Computed values

bare Ru(0001), band of the symmetric Ru-N stretch of NH bonded to N and two Ru (mixed with the skeletal bend at NH bonded to N and two Ru; skeletal bend at Ru bonded to N and 9 Ru; one mode per cell) at the reacting site after the step N2H4 → NHNH2* + H* (N2H4 dissociates at a bond to H), 1.0 nm² cell by rev-vdW-DF2 (remark: not checked against measurements; the product may have lower forms) => IR intensity per cell with the field normal to the surface 0.4 km/mol
step in which adsorbed ScI3 and adsorbed AlI2 react to give adsorbed AlI3 and adsorbed ScI2 on Al/Sc-terminated Al3Sc(111) by harmonic transition-state theory on optB88-vdW//rev-vdW-DF2 (remark: the same calculation in rev-vdW-DF2 missed its lab check on barriers; the barrier may be too low, as DFT didn't follow the whole path) => log₁₀(k_−1/s⁻¹), reverse step, per site with θ = 1 for each reacting adsorbate, T = 300 °C 13.1
p(2×2) asymmetric-dimer reconstruction of clean Si(100), Cl atom (bonded to Si of the surface) of reacted SiHCl3 (split into Cl2HSi (on Si) and Cl (on Si)), coverage 0.85 × 10¹⁴ cm⁻² by r²SCAN ΔSCF on r²SCAN+rVV10 geometries (remark: not checked against measurements; other products may be lower) => ΔEB(Cl 2p3/2) relative to Si-bonded Cl in SiHCl3 gas -2.54 eV, Cl 2p3/2 XPS shift due to initial-state effects, relative to Si-bound Cl in SiHCl3 vapor -0.34 eV, screening term in ΔEB(Cl 2p3/2) relative to Si-bound Cl in SiHCl3(g) -2.20 eV
amorphous InGaZnO_x (In/Ga/Zn molar ratio 5/1/3), O atom (bonded to 2 In and 1 Zn; 2.81 Å from the defect) at interstitial H (charge +1; as a hydroxyl; nearest metals Zn at 2.4 Å, In at 2.7 Å, In at 2.9 Å, In at 2.9 Å and In at 2.9 Å) by r2SCAN (remark: not checked against measurements; a learned potential made the glass; includes a lasting rearrangement of the glass; without the cell's charged background, about 0.2 eV higher per unit of positive charge; with the core hole its sign may differ) => O 1s binding energy shift without final-state effects, relative to the O average in the defect-free film -0.37 eV, initial-state contribution to the O 1s binding energy shift, referenced to the same atom with no defect present -0.15 eV